KCo2P2 [I4/mmm] by HSE06 hybrid DFT => formation energy -0.4 eV/atom
RbAg<sub>3</sub>Te<sub>2</sub> [P-3m1] by r2SCAN meta-GGA => formation energy -0.4 eV/atom
TaSi<sub>4</sub>C<sub>5</sub> [P3m1] by PET-OMat-S (machine-learned potential) => formation energy -0.1 eV/atom
LaPt<sub>2</sub>Ga [R-3m] by vdW-DF2 => formation energy -1.1 eV/atom
Ba2IrZnN [P4/mmm] by DFT-LDA (remark: doubtful: it includes the strain energy of another functional's geometry) => formation energy -0.5 eV/atom
CaLa<sub>2</sub>SnO<sub>6</sub> [R3] by DFT-LDA => formation energy -3.1 eV/atom
CdZn3S3Te [Cm] by r2SCAN+rVV10 (remark: doubtful: it includes the strain energy of another functional's geometry) => formation energy -0.8 eV/atom
Mo<sub>3</sub>S<sub>4</sub>Se<sub>2</sub> [Cm] by r2SCAN meta-GGA (remark: doubtful: it includes the strain energy of another functional's geometry) => formation energy -0.7 eV/atom